First-principles data

[r2SCAN+rVV10, without spin-orbit coupling, averaged at 300 K, over all directions] ZnBe4Se4S (P21): avg. mh* = 0.98 mₑ
[r2SCAN+rVV10, without spin-orbit coupling, averaged at 300 K, over all directions] La₃CuSiSe₇ (P6₃): avg. mh* = 1.76 mₑ
[r2SCAN, averaged at 300 K, over all directions] YAuO2 (R-3m): avg. mh* = 1.04 mₑ
[r2SCAN+rVV10, averaged at 300 K] zircon-type holmium vanadate: avg. mh* = 4.09 mₑ
[r2SCAN, averaged at 300 K, over all directions] calcia (P6₃/mmc): avg. mh* = 0.98 mₑ
[r2SCAN, averaged at 300 K, over all directions] bismuth aluminum oxide BiAlO₃ (Pmc2₁): avg. mh* = 0.80 mₑ
[r2SCAN, averaged at 300 K, over all directions] BeSiB₂N₄ (Pmn2₁): avg. mh* = 1.00 mₑ
[r2SCAN+rVV10, averaged at 300 K] LiZnSnSbO₆ (R3): avg. mh* = 3.38 mₑ
[r2SCAN, averaged at 300 K, over all directions] lithium copper aluminum sulfide LiCuAl₂S₄ (P2₁): avg. mh* = 2.09 mₑ
[r2SCAN+rVV10, without spin-orbit coupling, averaged at 300 K, over all directions] BiTiSbO₆ (P312): avg. mh* = 0.68 mₑ
[r2SCAN, without spin-orbit coupling, averaged at 300 K, over all directions] magnesium zinc gallium selenide Mg₈Zn₃GaSe₁₂ (Cm): avg. mh* = 1.26 mₑ
[r2SCAN, averaged at 300 K, over all directions] Ga(NH₂)F₂ (Pnma): avg. mh* = 2.27 mₑ